At the r²SCAN level, the (110) surface plane of Nb2Ta4C5 (C2/m, no. 12) (slab thickness = 13.5 Å) shows a density of electronic states g(E) within roughly 0.2 eV on either side of the Fermi level of 0.395 states/eV per atom. In experiments on FeNi3 (Cu3Au type, Pm-3m), the ordered moment is 2.97 μB (for Fe, ordered, neutron diffraction). According to BEEF-vdW, FeNi3 (P4/mmm, no. 123) has a density of electronic states g(E) within roughly 0.2 eV on either side of the Fermi level of 1.149 states/eV per atom, a mean Fermi velocity ⟨v_F⟩ of 2.780 10⁵ m/s, a spin polarization near the Fermi level of -70.60 % and a largest local spin magnetic moment μ_spin of 2.625 Bohr magnetons. According to HSE12s, the (11-20) surface of LaScSe2 (R-3m) (4.0 Å film) (remark: doubtful) has a density of electronic states g(E) within roughly 0.2 eV on either side of the Fermi level of 0.653 states/eV per atom. At the GGA-PBEsol level, CuAg2Mg (I-4m2, no. 119) shows a density of electronic states g(E) within roughly 0.2 eV on either side of the Fermi level of 0.293 states/eV per atom, a mean Fermi velocity ⟨v_F⟩ of 12.02 10⁵ m/s, a shear modulus (VRH average) of 33.59 GPa, an E_Hill of 90.73 GPa, an elastic modulus C11 of 118.2 GPa and an elastic modulus C12 of 92.14 GPa. According to GGA-PBEsol, Pt5Rh4 (I4/mmm, no. 139) has a density of electronic states g(E) within roughly 0.2 eV on either side of the Fermi level of 1.786 states/eV per atom, a shear modulus (VRH average) of 120.7 GPa, an E_Hill of 318.2 GPa, an elastic modulus C11 of 462.4 GPa, an elastic modulus C12 of 185.3 GPa and an elastic modulus C13 of 229.6 GPa. At the HSE level, the (100) surface of LaPdGeP (P4/nmm) (12.5 Å film) shows a density of electronic states g(E) within roughly 0.2 eV on either side of the Fermi level of 0.359 states/eV per atom. According to r²SCAN, the (100) surface plane of Ga2PtMgSr (Imm2, no. 44) (slab thickness = 4.4 Å) (remark: doubtful) has a density of electronic states g(E) within roughly 0.2 eV on either side of the Fermi level of 0.563 states/eV per atom. At the GGA-PBEsol level, the (101) surface plane of NiHfY (P4/nmm, no. 129) (slab thickness = 14.6 Å) shows a density of electronic states g(E) within roughly 0.2 eV on either side of the Fermi level of 0.962 states/eV per atom. According to GGA-PBEsol, the (010) surface of ZrTiNbN3 (C2/c) (9.3 Å film) has a density of electronic states g(E) within roughly 0.2 eV on either side of the Fermi level of 0.451 states/eV per atom. According to GGA-PBEsol, NbNi2Al3 (P4/mmm) has a density of electronic states g(E) within roughly 0.2 eV on either side of the Fermi level of 0.398 states/eV per atom, a shear modulus (VRH average) of 84.95 GPa, an E_Hill of 217.8 GPa, an elastic modulus C11 of 263.6 GPa, an elastic modulus C12 of 105.6 GPa and an elastic modulus C13 of 135.6 GPa. At the HSE level, the (100) surface plane of Al8Rh (I4/mmm, no. 139) (slab thickness = 8.4 Å) shows a density of electronic states g(E) within roughly 0.2 eV on either side of the Fermi level of 0.318 states/eV per atom. According to rev-vdW-DF2, GaPd2La (R-3m, no. 166) has a density of electronic states g(E) within roughly 0.2 eV on either side of the Fermi level of 0.518 states/eV per atom and a mean Fermi velocity ⟨v_F⟩ of 5.458 10⁵ m/s. At the r2SCAN+rVV10 level, the (10-10) surface of AuNiBi2 (P-3m1) (15.0 Å film) (remark: doubtful) shows a density of electronic states g(E) within roughly 0.2 eV on either side of the Fermi level of 0.459 states/eV per atom. According to LDA, Ni8In (I4/mmm) has a density of electronic states g(E) within roughly 0.2 eV on either side of the Fermi level of 1.694 states/eV per atom, a spin polarization near the Fermi level of -62.63 % and a largest local spin magnetic moment μ_spin of 0.418 Bohr magnetons. At the GGA-PBEsol level, the (001) surface of Ni2B (Pnma) (12.5 Å film) shows a density of electronic states g(E) within roughly 0.2 eV on either side of the Fermi level of 0.598 states/eV per atom. At the r²SCAN level, the (100) surface plane of Ni4CoSi10 (I4/m, no. 87) (slab thickness = 8.5 Å) shows a density of electronic states g(E) within roughly 0.2 eV on either side of the Fermi level of 0.311 states/eV per atom. According to SCAN+rVV10, the (101) surface plane of Ti2Ge (I4/mcm, no. 140) (slab thickness = 15.6 Å) has a density of electronic states g(E) within roughly 0.2 eV on either side of the Fermi level of 0.656 states/eV per atom. According to r²SCAN, AlInNSb (P3m1, no. 156) has a density of electronic states g(E) within roughly 0.2 eV on either side of the Fermi level of 0.190 states/eV per atom. According to r2SCAN+SOC, the (100) surface plane of CuAuSrSi2 (I-4m2, no. 119) (slab thickness = 4.2 Å) has a density of electronic states g(E) within roughly 0.2 eV on either side of the Fermi level of 0.505 states/eV per atom. At the r²SCAN level, a (110)-oriented film of AuRhLa3 (film thickness ~12 Å, plane indexed on the ordered lattice, Lu replacing the outermost La atoms) shows a density of electronic states g(E) within roughly 0.2 eV on either side of the Fermi level of 0.969 states/eV per atom. At the HISS level, a (11-20)-oriented film of ZnAgHf (~9 Å thick, outermost Ag replaced by Mg) shows a density of electronic states g(E) within roughly 0.2 eV on either side of the Fermi level of 0.530 states/eV per atom. At the GGA-PBEsol level, the (001) surface plane of VFrTe2 (C2/c, no. 15) (slab thickness = 8.5 Å) shows a density of electronic states g(E) within roughly 0.2 eV on either side of the Fermi level of 0.655 states/eV per atom, a spin polarization near the Fermi level of 78.99 % and a largest local spin magnetic moment μ_spin of 2.008 Bohr magnetons. At the HSE level, NiPt4Fe4 (I4/mmm, no. 139) shows a density of electronic states g(E) within roughly 0.2 eV on either side of the Fermi level of 0.409 states/eV per atom, a spin polarization near the Fermi level of -45.48 % and a largest local spin magnetic moment μ_spin of 3.432 Bohr magnetons. According to GGA-PBEsol, the (110) surface plane of AlScYMg (F-43m, no. 216) (slab thickness = 10.0 Å) has a density of electronic states g(E) within roughly 0.2 eV on either side of the Fermi level of 0.983 states/eV per atom.